DFT results

With r²SCAN+rVV10, we obtain for Rb3S6Sr2U in C2/m, #12 an E_f of -1.93 eV per atom.